Calculated properties

r2SCAN gives the Σ3 [1-10](112) symmetric tilt grain boundary in RuAl of CsCl type, doped with B on an interstitial site (lowest-energy site, one solute atom per 0.87 nm²) (remark: the host has moments that may be an artifact) a shortest B-Ru distance from the solute of 1.97 Å, a shortest B-Al distance from the solute of 2.07 Å, a Bader charge of the B solute of -0.86 e and a Voronoi volume of the B solute of 8.5 Å³.